Computed values

Mg₆ZnGa₂ (#189) / WC / DOS within ~0.2 eV of EF: 0.460 states/eV per atom
Pd₅Al (#123) / PBEsol / DOS within ~0.2 eV of EF: 1.170 states/eV per atom
Co₄PtFe (#25) / HSE06 / DOS within ~0.2 eV of EF: 0.290 states/eV per atom / spin polarisation of the electronic states near the Fermi level: -35.15 % / highest spin magnetic moment among all atomic sites: 3.358 Bohr magnetons
Sb2InSn (P4/mmm), -3% biaxial strain in the (001) plane, other dimensions held / HSE06 (remark: doubtful: the k-mesh, or the interpolation on it, may be too coarse) / DOS within ~0.2 eV of EF: 0.441 states/eV per atom / average vF: 9.318 10⁵ m/s
Co₆CuAg (#25), under an applied pressure of 5 GPa / r2SCAN / DOS within ~0.2 eV of EF: 0.663 states/eV per atom / spin polarisation of the electronic states near the Fermi level: -58.05 % / highest spin magnetic moment among all atomic sites: 2.021 Bohr magnetons
MgAl₂N (#194) / MVS (remark: doubtful) / DOS within ~0.2 eV of EF: 0.192 states/eV per atom
L12 YPd3 (Pm-3m) / SCAN / DOS within ~0.2 eV of EF: 0.483 states/eV per atom / average vF: 4.635 10⁵ m/s
hematite (iron sesquioxide), under an applied pressure of 10 GPa / optB88-vdW+SOC (remark: doubtful: the result may owe much to the strain of another method's geometry) / DOS within ~0.2 eV of EF: 0.786 states/eV per atom / highest spin magnetic moment among all atomic sites: 0.923 Bohr magnetons / maximum absolute m_orb over all atomic sites: 0.039 Bohr magnetons; vs experimental value: Fe2O3 (α, corundum, R-3c) at ambient pressure: ordered moment = 5 μB (for Fe, approximate, neutron diffraction)
TiRe₂S₄Se₂ (#156) / vdW-DF3-opt2 / DOS within ~0.2 eV of EF: 0.593 states/eV per atom
Cr₅Ir (#123), -2% isotropic strain within the (100) plane / r2SCAN (remark: doubtful) / DOS within ~0.2 eV of EF: 0.769 states/eV per atom / spin polarisation of the electronic states near the Fermi level: 85.85 % / highest spin magnetic moment among all atomic sites: 2.683 Bohr magnetons / strain-induced change in total energy: 9.872 meV/atom / average in-plane normal stress (+ tensile, − compressive): -6.133 GPa
V2O3 (C2/m) / N12 / DOS within ~0.2 eV of EF: 0.694 states/eV per atom
V3GeN (Cmcm), +3.6% biaxial strain in the (001) plane / optB86b-vdW / DOS within ~0.2 eV of EF: 0.808 states/eV per atom
HfSn₂Te₆ (#12) / vdW-DF (remark: doubtful) / DOS within ~0.2 eV of EF: 0.507 states/eV per atom
MgCu₂SiTe₄ (#38) / optB88-vdW / DOS within ~0.2 eV of EF: 0.295 states/eV per atom
Zr₂VS₂Se₄ (#156) / mBEEF / DOS within ~0.2 eV of EF: 0.229 states/eV per atom / spin polarisation of the electronic states near the Fermi level: 81.14 % / highest spin magnetic moment among all atomic sites: 1.658 Bohr magnetons
PdNi₂ (#164), +1.5% (0001) biaxial strain, out-of-plane dimension fixed / PBEsol / DOS within ~0.2 eV of EF: 1.714 states/eV per atom / average vF: 2.477 10⁵ m/s / spin polarisation of the electronic states near the Fermi level: -78.00 % / highest spin magnetic moment among all atomic sites: 0.749 Bohr magnetons / orbital part of the moment on the most strongly magnetic element: 0.069 Bohr magnetons / strain-induced change in total energy: 7.798 meV/atom
TiAg (#221) / r2SCAN / DOS within ~0.2 eV of EF: 0.740 states/eV per atom / average vF: 3.711 10⁵ m/s / spin polarisation of the electronic states near the Fermi level: 7.44 % / highest spin magnetic moment among all atomic sites: 0.852 Bohr magnetons / total energy with respect to the P4/mmm structure: -11.09 meV/atom
MnOBr (#59) / r2SCAN / DOS within ~0.2 eV of EF: 0.329 states/eV per atom / spin polarisation of the electronic states near the Fermi level: 100 % / highest spin magnetic moment among all atomic sites: 3.596 Bohr magnetons
LaZrN2 (R-3m) / SG4 / DOS within ~0.2 eV of EF: 0.265 states/eV per atom / average vF: 7.457 10⁵ m/s
Sc2AgCu2 (I4/mmm) / r2SCAN / DOS within ~0.2 eV of EF: 0.523 states/eV per atom / shear modulus (VRH average): 38.41 GPa / polycrystalline Young's modulus (Hill): 102.1 GPa / elastic stiffness coefficient c11: 136.6 GPa / elastic stiffness coefficient c12: 77.66 GPa / elastic stiffness coefficient c13: 85.95 GPa
WPd₂Au (#166) / WC / DOS within ~0.2 eV of EF: 0.821 states/eV per atom / average vF: 4.657 10⁵ m/s
Cr₂Pd₃Pt₅ (#6), non-spin-polarized / PBEsol / DOS within ~0.2 eV of EF: 1.151 states/eV per atom / total energy with respect to the ferromagnetically initialized calculation: 62.28 meV per Cr atom
CuAgIrBr₆ (#146) / rVV10 / DOS within ~0.2 eV of EF: 0.882 states/eV per atom
Mn₂CuC (#166) / r2SCAN / DOS within ~0.2 eV of EF: 0.364 states/eV per atom / average vF: 3.597 10⁵ m/s / spin polarisation of the electronic states near the Fermi level: -52.03 % / highest spin magnetic moment among all atomic sites: 2.906 Bohr magnetons
TiTaCu₅Pt (#25) / r2SCAN / DOS within ~0.2 eV of EF: 0.666 states/eV per atom
CrTi₂HfN₄ (#65) / PBEsol / DOS within ~0.2 eV of EF: 0.396 states/eV per atom / spin polarisation of the electronic states near the Fermi level: -17.83 % / shear modulus (VRH average): 186.2 GPa / polycrystalline Young's modulus (Hill): 459.8 GPa / highest spin magnetic moment among all atomic sites: 1.451 Bohr magnetons / Poisson's ratio from the Hill-averaged bulk and shear moduli: 0.235
Ti₃S₅Se (#146) / rev-vdW-DF2 / DOS within ~0.2 eV of EF: 0.205 states/eV per atom
Sn₅C₄O (#166) / PBEsol / DOS within ~0.2 eV of EF: 0.193 states/eV per atom / shear modulus (VRH average): 51.28 GPa / polycrystalline Young's modulus (Hill): 136.9 GPa / elastic stiffness coefficient c11: 272.6 GPa / elastic stiffness coefficient c12: 82.99 GPa / elastic stiffness coefficient c13: 63.45 GPa
BaYCrNiO5 (P4mm) / PBEsol / DOS within ~0.2 eV of EF: 0.469 states/eV per atom / spin polarisation of the electronic states near the Fermi level: 72.77 % / highest spin magnetic moment among all atomic sites: 2.259 Bohr magnetons
AlCu₅ (#10), using the NiCu₅ cell parameters / HSE06 / DOS within ~0.2 eV of EF: 0.225 states/eV per atom
TiAuNiGa (#216) / vdW-DF3-opt1 / DOS within ~0.2 eV of EF: 0.610 states/eV per atom / average vF: 3.970 10⁵ m/s
Fe₆CN₂ (#162), under an applied pressure of 15 GPa / r2SCAN / DOS within ~0.2 eV of EF: 0.657 states/eV per atom / spin polarisation of the electronic states near the Fermi level: -45.20 % / highest spin magnetic moment among all atomic sites: 2.396 Bohr magnetons